Computed values

AlLuSe₃ (No. 62), gap: HSE06, wavelength: 589, thickness: 500 by r²SCAN+rVV10 with independent particles and HSE06's gap, at 589 nm => refractive index n at 589 nm (below the direct band gap) 2.48, optical birefringence at λ = 589 nm (provided ħω is below the direct bandgap) 0.094
SnCdSeBr₂ (No. 63), gap: G0W0, wavelength: 589, thickness: 500 by r²SCAN+rVV10 with independent particles and G0W0's gap, at 589 nm => refractive index n at 589 nm (below the direct band gap) 2.54, optical birefringence at λ = 589 nm (provided ħω is below the direct bandgap) 0.091
Ba₃(AsO₄)₂ (barium arsenate) (No. 166), gap: HSE06, wavelength: 589, thickness: 500 by r²SCAN with independent particles and HSE06's gap, at 589 nm => refractive index n at 589 nm (below the direct band gap) 1.81, optical birefringence at λ = 589 nm (provided ħω is below the direct bandgap) 0.013
LiBaAsP6 (P21/m), gap: HSE06, wavelength: 589, thickness: 500 by r²SCAN with independent particles and HSE06's gap, at 589 nm => refractive index n at 589 nm (below the direct band gap) 3.13, optical birefringence at λ = 589 nm (provided ħω is below the direct bandgap) 0.171
KScSe2 (R-3m), gap: HSE06, wavelength: 589, thickness: 500 by r²SCAN+rVV10 with independent particles and HSE06's gap, at 589 nm => refractive index n at 589 nm (below the direct band gap) 2.57, optical birefringence at λ = 589 nm (provided ħω is below the direct bandgap) 0.264
Cu6TaNbS8 (F-43m), gap: HSE06, wavelength: 589, thickness: 500 by r²SCAN with independent particles and HSE06's gap, at 589 nm => refractive index n at 589 nm (below the direct band gap) 2.70, optical birefringence at λ = 589 nm (provided ħω is below the direct bandgap) 0.000
Lu₂RbF₇ (No. 59), gap: HSE06, wavelength: 589, thickness: 500 by r²SCAN+rVV10 with independent particles and HSE06's gap, at 589 nm => refractive index n at 589 nm (below the direct band gap) 1.60, optical birefringence at λ = 589 nm (provided ħω is below the direct bandgap) 0.029
FeMnO₂ (No. 12), gap: HSE06, wavelength: 589, thickness: 500 by r²SCAN+U with independent particles and HSE06's gap, at 589 nm => refractive index n at 589 nm (below the direct band gap) 2.24, optical birefringence at λ = 589 nm (provided ħω is below the direct bandgap) 0.030
ZnNH (zinc imide) (No. 9), gap: G0W0, wavelength: 589, thickness: 500 by r²SCAN with independent particles and G0W0's gap, at 589 nm => refractive index n at 589 nm (below the direct band gap) 2.13, optical birefringence at λ = 589 nm (provided ħω is below the direct bandgap) 0.218
Ca5Fe3O8 (F222), gap: HSE06, wavelength: 589, thickness: 500 by r²SCAN+U with independent particles and HSE06's gap, at 589 nm => refractive index n at 589 nm (below the direct band gap) 2.01, optical birefringence at λ = 589 nm (provided ħω is below the direct bandgap) 0.015
Na₂Si₂S₅ (No. 63), gap: HSE06, wavelength: 589, thickness: 500 by r²SCAN with independent particles and HSE06's gap, at 589 nm => refractive index n at 589 nm (below the direct band gap) 2.10, optical birefringence at λ = 589 nm (provided ħω is below the direct bandgap) 0.028
LiKP₂O₆ (No. 5), gap: HSE06, wavelength: 589, thickness: 500 by r²SCAN with independent particles and HSE06's gap, at 589 nm => refractive index n at 589 nm (below the direct band gap) 1.54, optical birefringence at λ = 589 nm (provided ħω is below the direct bandgap) 0.026
CdHg₄Pb₂F₁₀ (No. 139), gap: HSE06, wavelength: 589, thickness: 500 by r²SCAN with independent particles and HSE06's gap, at 589 nm => refractive index n at 589 nm (below the direct band gap) 2.02, optical birefringence at λ = 589 nm (provided ħω is below the direct bandgap) 0.292
SrPb2(PF6)F5 (P1), gap: HSE06, wavelength: 589, thickness: 500 by r²SCAN+rVV10 with independent particles and HSE06's gap, at 589 nm => refractive index n at 589 nm (below the direct band gap) 1.63, optical birefringence at λ = 589 nm (provided ħω is below the direct bandgap) 0.018
GaHg₂TlSe₄ (No. 23), gap: HSE06, wavelength: 589, thickness: 500 by r²SCAN with independent particles and HSE06's gap, at 589 nm => refractive index n at 589 nm (below the direct band gap) 2.93, optical birefringence at λ = 589 nm (provided ħω is below the direct bandgap) 0.502
MnUF6 (Fm-3m), gap: HSE06, wavelength: 589, thickness: 500 by r²SCAN+U with independent particles and HSE06's gap, at 589 nm => refractive index n at 589 nm (below the direct band gap) 1.45, optical birefringence at λ = 589 nm (provided ħω is below the direct bandgap) 0.003
CaCO₃ (calcium carbonate) (No. 154), gap: HSE06, wavelength: 589, thickness: 500 by r²SCAN with independent particles and HSE06's gap, at 589 nm => refractive index n at 589 nm (below the direct band gap) 1.65, optical birefringence at λ = 589 nm (provided ħω is below the direct bandgap) 0.123
CaRb₂H₄ (No. 139), gap: HSE06, wavelength: 589, thickness: 500 by r²SCAN with independent particles and HSE06's gap, at 589 nm => refractive index n at 589 nm (below the direct band gap) 1.68, optical birefringence at λ = 589 nm (provided ħω is below the direct bandgap) 0.004
Li₂SrMgP₂O₈ (No. 147), gap: HSE06, wavelength: 589, thickness: 500 by r²SCAN with independent particles and HSE06's gap, at 589 nm => refractive index n at 589 nm (below the direct band gap) 1.65, optical birefringence at λ = 589 nm (provided ħω is below the direct bandgap) 0.000
Rb2Se (P-62m), gap: HSE06, wavelength: 589, thickness: 500 by r²SCAN+rVV10 with independent particles and HSE06's gap, at 589 nm => refractive index n at 589 nm (below the direct band gap) 2.02, optical birefringence at λ = 589 nm (provided ħω is below the direct bandgap) 0.015
MoVKO₆ (No. 62), gap: own, wavelength: 589, thickness: 500 by r²SCAN with independent particles and r²SCAN's gap, at 589 nm => refractive index n at 589 nm (below the direct band gap) 2.28, optical birefringence at λ = 589 nm (provided ħω is below the direct bandgap) 0.138
Cu₂La₂CaO₆ (No. 139), gap: HSE06, wavelength: 589, thickness: 500 by r²SCAN with independent particles and HSE06's gap, at 589 nm => refractive index n at 589 nm (below the direct band gap) 2.44, optical birefringence at λ = 589 nm (provided ħω is below the direct bandgap) 0.489
Mo₂FeKO₈ (No. 164), gap: HSE06, wavelength: 589, thickness: 500 by r²SCAN+U with independent particles and HSE06's gap, at 589 nm => refractive index n at 589 nm (below the direct band gap) 1.99, optical birefringence at λ = 589 nm (provided ħω is below the direct bandgap) 0.016
LiH₆AsO₆ (No. 143), gap: HSE06, wavelength: 589, thickness: 500 by r²SCAN+rVV10 with independent particles and HSE06's gap, at 589 nm => refractive index n at 589 nm (below the direct band gap) 1.67, optical birefringence at λ = 589 nm (provided ħω is below the direct bandgap) 0.025
HgO (mercuric oxide) (No. 138), gap: HSE06, wavelength: 589, thickness: 500 by r²SCAN with independent particles and HSE06's gap, at 589 nm => refractive index n at 589 nm (below the direct band gap) 2.37, optical birefringence at λ = 589 nm (provided ħω is below the direct bandgap) 0.050
LaCuOS (P4/nmm), gap: HSE06, wavelength: 589, thickness: 500 by r²SCAN with independent particles and HSE06's gap, at 589 nm => refractive index n at 589 nm (below the direct band gap) 2.60, optical birefringence at λ = 589 nm (provided ħω is below the direct bandgap) 0.142
KNH₂ (potassium amide) (No. 11), gap: G0W0, wavelength: 589, thickness: 500 by r²SCAN with independent particles and G0W0's gap, at 589 nm => refractive index n at 589 nm (below the direct band gap) 1.54, optical birefringence at λ = 589 nm (provided ħω is below the direct bandgap) 0.069
CsTaCl₆ (cesium hexachlorotantalate) (No. 15), gap: HSE06, wavelength: 589, thickness: 500 by r²SCAN with independent particles and HSE06's gap, at 589 nm => refractive index n at 589 nm (below the direct band gap) 1.99, optical birefringence at λ = 589 nm (provided ħω is below the direct bandgap) 0.016
TlLuF6 (P-6), gap: HSE06, wavelength: 589, thickness: 500 by r²SCAN+rVV10 with independent particles and HSE06's gap, at 589 nm => refractive index n at 589 nm (below the direct band gap) 1.66, optical birefringence at λ = 589 nm (provided ħω is below the direct bandgap) 0.027
Hf(AsO4)Cl (P4/nmm), gap: HSE06, wavelength: 589, thickness: 500 by r²SCAN with independent particles and HSE06's gap, at 589 nm => refractive index n at 589 nm (below the direct band gap) 1.80, optical birefringence at λ = 589 nm (provided ħω is below the direct bandgap) 0.043
Bi₂O₅Se (No. 9), gap: HSE06, wavelength: 589, thickness: 500 by r²SCAN+rVV10 with independent particles and HSE06's gap, at 589 nm => refractive index n at 589 nm (below the direct band gap) 2.40, optical birefringence at λ = 589 nm (provided ħω is below the direct bandgap) 0.044
LuTl₂NaF₆ (No. 12), gap: HSE06, wavelength: 589, thickness: 500 by r²SCAN with independent particles and HSE06's gap, at 589 nm => refractive index n at 589 nm (below the direct band gap) 1.74, optical birefringence at λ = 589 nm (provided ħω is below the direct bandgap) 0.002